Calculated properties

intermetallic Pt2AgIn4 in R-3m, no. 166, same cell size and shape as Ni2AgIn4
functional: r2SCAN
mean nearest-neighbour distance: 2.667 Å
⟨d_NN⟩ (Pt site, 8-fold coordination): 2.686 Å

tin silicide Sn5Si3 in P-4m2, no. 115, applied [110]–[001] shear of +1.12%
functional: r2SCAN
mean nearest-neighbour distance: 2.621 Å
smallest first-neighbour distance of tin: 2.615 Å
maximum distance from Sn to its first-shell neighbors: 2.786 Å

nickel selenide NiSe2 in Pbca, no. 61, same cell size and shape as PdSe2
functional: PBEsol
mean nearest-neighbour distance: 2.519 Å
⟨d_NN⟩ (Ni site, 6-fold coordination): 2.566 Å

strontium cadmium antimonide Sr2CdSb2 in Cmc2_1, no. 36, same cell size and shape as Ba2CdSb2
functional: HSE06
mean nearest-neighbour distance: 3.146 Å
mean first-shell distance at the Sr site: 3.514 Å

Zr3AlN in Cmcm, +1.6% biaxial strain in the (010) plane, other dimensions held
functional: r2SCAN
mean nearest-neighbour distance: 2.418 Å
smallest first-neighbour distance of nitrogen: 2.280 Å
maximum distance from N to its first-shell neighbors: 2.340 Å

GaAl4P4As in R3m, no. 160, applied [0001]–[11-20] shear of +3.6%
functional: r2SCAN
mean nearest-neighbour distance: 2.371 Å
smallest first-neighbour distance of gallium: 2.369 Å
maximum distance from Ga to its first-shell neighbors: 2.391 Å

HP-clinoenstatite MgSiO3, applied [001]–[010] shear of +5.4%
functional: HSE06
mean nearest-neighbour distance: 1.694 Å
smallest first-neighbour distance of oxygen: 1.584 Å
maximum distance from O to its first-shell neighbors: 1.691 Å

intermetallic NiAu8 in I4/mmm, no. 139, +2% strain along [100], no Poisson relaxation
functional: r2SCAN
mean nearest-neighbour distance: 2.830 Å
smallest first-neighbour distance of gold: 2.801 Å
maximum distance from Au to its first-shell neighbors: 3.052 Å

intermetallic Co4Ga3Sn in P4/mmm, no. 123, +1.5% strain along [100], no Poisson relaxation
functional: r2SCAN
mean nearest-neighbour distance: 2.507 Å
smallest first-neighbour distance of tin: 2.707 Å
maximum distance from Sn to its first-shell neighbors: 3.196 Å

SnGeSSe in Pm, no. 6, applied [100]–[001] shear of +0.75%
functional: r²SCAN+rVV10
mean nearest-neighbour distance: 2.565 Å
smallest first-neighbour distance of selenium: 2.560 Å
maximum distance from Se to its first-shell neighbors: 3.440 Å

Ir3TiAl4 in P2/m, on the lattice of Ir3CuAl4
functional: r2SCAN
mean nearest-neighbour distance: 2.579 Å
⟨d_NN⟩ (Ti site, 12-fold coordination): 2.699 Å

gallium aluminum indium nitride Ga4AlInN6 in R3, no. 146, +2% biaxial strain parallel to (11-20), zero out-of-plane strain
functional: HSE06
mean nearest-neighbour distance: 1.959 Å
smallest first-neighbour distance of gallium: 1.958 Å
maximum distance from Ga to its first-shell neighbors: 2.026 Å

tin cadmium selenide SnCdSe2 in P4/mmm, no. 123, same cell size and shape as SnGeSe2
functional: r2SCAN
mean nearest-neighbour distance: 2.915 Å
⟨d_NN⟩ (Cd site, 6-fold coordination): 2.916 Å

yttrium gallium selenide Y2Ga2Se in R-3m, no. 166, +3% biaxial strain parallel to (0001), zero out-of-plane strain
functional: r2SCAN
mean nearest-neighbour distance: 2.811 Å
smallest first-neighbour distance of gallium: 2.526 Å
maximum distance from Ga to its first-shell neighbors: 2.526 Å

Hf3Nb3Ge2Si in P-62m, on the lattice of Ti3Nb3Ge2Si
functional: r2SCAN
mean nearest-neighbour distance: 2.605 Å
⟨d_NN⟩ (Hf site, 12-fold coordination): 2.855 Å

InAl5Sb6 in Pm, +1% biaxial strain in the (001) plane, other dimensions held
functional: PBEsol
mean nearest-neighbour distance: 2.690 Å
smallest first-neighbour distance of antimony: 2.665 Å
maximum distance from Sb to its first-shell neighbors: 2.817 Å

lithium silver antimonide Li2AgSb in Amm2, no. 38, same cell size and shape as In2AgSb
functional: PBEsol
mean nearest-neighbour distance: 2.781 Å
mean first-shell distance at the Li site: 3.222 Å

HgCdSeTe in R3m, no. 160, same cell size and shape as HgZnSeTe
functional: PBEsol
mean nearest-neighbour distance: 2.596 Å
⟨d_NN⟩ (Cd site, 4-fold coordination): 2.653 Å

barium lead tungsten oxide Ba2PbWO6 in C2/m, no. 12, same cell size and shape as Ba2CaWO6
functional: PBEsol
mean nearest-neighbour distance: 2.073 Å
⟨d_NN⟩ (Pb site, 6-fold coordination): 2.378 Å

Zr2Cr2CN3 in Imm2, no. 44, same cell size and shape as Zr2Mo2CN3
functional: PBEsol
mean nearest-neighbour distance: 2.041 Å
⟨d_NN⟩ (Cr site, 6-fold coordination): 2.080 Å

tin sulfide SnS2, ultrathin sheet
functional: PBEsol
mean nearest-neighbour distance: 2.568 Å
distance between the outermost atomic planes: 2.949 Å
lattice parameter a: 3.641 Å
⟨d_NN⟩ (Sn site, 6-fold coordination): 2.568 Å

barium copper phosphide Ba2CuP2 in Cmc2_1, no. 36, applied [100]–[001] shear of +4.5%
functional: r2SCAN
mean nearest-neighbour distance: 2.661 Å
smallest first-neighbour distance of phosphorus: 2.282 Å
maximum distance from P to its first-shell neighbors: 2.323 Å

Co4IrPtNi2Al8 in Fmm2, no. 42, same cell size and shape as Ru4IrPtNi2Al8
functional: r2SCAN
mean nearest-neighbour distance: 2.522 Å
mean first-shell distance at the Co site: 2.658 Å

Li2MnSiSe4 in I-42m, no. 121, +2.25% biaxial strain parallel to (001), zero out-of-plane strain
functional: HSE06
mean nearest-neighbour distance: 2.405 Å
smallest first-neighbour distance of manganese: 2.633 Å
maximum distance from Mn to its first-shell neighbors: 2.633 Å

fcc Co, moments at tetrahedral angles
functional: PBEsol
mean nearest-neighbour distance: 2.447 Å

iron zinc silicide Fe2ZnSi in P4/mmm, no. 123, +4.5% strain along [001], no Poisson relaxation
functional: PBEsol
mean nearest-neighbour distance: 2.414 Å
smallest first-neighbour distance of zinc: 2.576 Å
maximum distance from Zn to its first-shell neighbors: 3.001 Å

BaSeF6 in C2, no. 5, same cell size and shape as BaSF6
functional: PBEsol
mean nearest-neighbour distance: 2.023 Å
⟨d_NN⟩ (Se site, 4-fold coordination): 1.852 Å

intermetallic Lu5FeAg4 in P4/mmm, no. 123, same cell size and shape as Sc5FeAg4
functional: PBEsol
mean nearest-neighbour distance: 2.859 Å
mean first-shell distance at the Lu site: 3.052 Å

HfRh3B in Pm-3m, on the lattice of LaRh3B
functional: PBEsol
mean nearest-neighbour distance: 2.287 Å
⟨d_NN⟩ (Hf site, 12-fold coordination): 2.987 Å

lanthanum nickel germanide LaNi2Ge in Cmcm, no. 63, +1.6% biaxial strain parallel to (001), zero out-of-plane strain
functional: r2SCAN
mean nearest-neighbour distance: 2.576 Å
smallest first-neighbour distance of germanium: 2.384 Å
maximum distance from Ge to its first-shell neighbors: 2.507 Å

CoTeBr in P2_1/m, no. 11, same cell size and shape as CoTeI
functional: r²SCAN+rVV10
mean nearest-neighbour distance: 2.538 Å
⟨d_NN⟩ (Br site, 3-fold coordination): 2.568 Å

PdNi6Co3Sn2 in P-3m1, on the lattice of PdNi6Au3Sn2
functional: PBEsol
mean nearest-neighbour distance: 2.536 Å
mean first-shell distance at the Co site: 2.774 Å